Simulation summary

D023 hafnium trialuminide
functional: r2SCAN, with independent particles
extinction coefficient k of the film at 193 nm: 2.75
real part of the film's complex refractive index at 193 nm: 1.08
thickness needed to block 193 nm light to OD 3: 40 nm

Ag2AsSe3 (space group P21/c)
functional: r2SCAN+rVV10 with the gap of HSE06, with independent particles
extinction coefficient k of the film at 193 nm: 1.97
real part of the film's complex refractive index at 193 nm: 1.76
thickness needed to block 193 nm light to OD 3: 54 nm

Zr3ON (space group R-3)
functional: r2SCAN, with independent particles
extinction coefficient k of the film at 193 nm: 1.71
real part of the film's complex refractive index at 193 nm: 1.65
thickness needed to block 193 nm light to OD 3: 63 nm

SrLa3Te4 (space group Cmmm)
functional: r2SCAN, with independent particles
extinction coefficient k of the film at 193 nm: 2.01
real part of the film's complex refractive index at 193 nm: 1.77
thickness needed to block 193 nm light to OD 3: 53 nm